Simulation summary

| Compound | System | Method | Remark | Result |
|---|---|---|---|---|
| aqueous cleavage of the Si-O bond of SiH-O at a corner of the cage Si4O6, whose other corners bear H (a cluster model of hydrogen silsesquioxane) by F⁻ | extra explicit waters: 3, etchant: 1 M, mechanism: associative | ωB97M-V/SMD//B3LYP-D4 | this method missed its lab check | electronic complexation energy (reactant complex minus separated reactants) -24.2 kJ mol⁻¹; electronic energy ΔE of the addition intermediate referenced to the free reactants -76.1 kJ mol⁻¹; electronic energy change from the isolated reactants to transition state 2 (Si-O bond dissociation) -63.6 kJ mol⁻¹; electronic energy of the post-reactive complex measured from the reactants at infinite separation -133.2 kJ mol⁻¹ |
| Si-H bond cleavage in Si(GeH₃)₂F-H (SiGe cluster model) by aqueous OH⁻ | extra explicit waters: 3, etchant: 1 M, mechanism: associative | ωB97M-V/SMD//B3LYP-D4 | this method missed its lab check | electronic complexation energy (reactant complex minus separated reactants) -26.1 kJ mol⁻¹; electronic energy ΔE of transition state 1 (2 hydrogen transfers and Si–O bond formation) referenced to the free reactants -25.4 kJ mol⁻¹; electronic energy ΔE of the addition intermediate referenced to the free reactants -100.4 kJ mol⁻¹; electronic energy of the second transition state relative to the separated reactants (Si-H breaks and 2 H transfers) -23.5 kJ/mol; electronic energy of the post-reactive complex measured from the reactants at infinite separation -138.1 kJ mol⁻¹ |
| the aqueous cleavage of the Si-Si bond of SiH2(OH)-SiH2SiH3 (a cluster model of silicon) by OH⁻ | 3 further explicit waters, etchant at 1 mol/L, associative path | ωB97M-V/SMD//B3LYP-D4 | this method missed its lab check | electronic complexation energy (reactant complex minus separated reactants) -79.4 kJ mol⁻¹; electronic energy of TS1 (Si–O bond formation) relative to the isolated reactants -36.4 kJ mol⁻¹; ΔEel (separated reactants → INT1 adduct) -69.4 kJ mol⁻¹; E_elec of the Si–Si cleavage transition state TS2 relative to the sum of the isolated reactant energies -63.3 kJ mol⁻¹; ΔE_elec of INT2 (bond broken, new group on the center) vs. separated reactants -97.4 kJ mol⁻¹; relative electronic energy of TS3 (H transfer, separated reactants set to zero) -72.8 kJ mol⁻¹ |
| the aqueous cleavage of the In-N bond of In(OH)F(H2O)-NHIn(OH)2(H2O) (a cluster model of InN) by water | 3 further explicit waters, in pure water, hydrolysis | ωB97M-V/SMD//B3LYP-D4 | this method missed its lab check; includes the metal's uptake of water; the metal may hold too few waters; forms with a further bridge, which can be much lower, were left out | electronic complexation energy (reactant complex minus separated reactants) -102.5 kJ mol⁻¹; ΔE_elec(TS, In–N cleavage) vs. separated reactants -34.9 kJ mol⁻¹; electronic energy of the post-reactive complex measured from the reactants at infinite separation -116.1 kJ mol⁻¹ |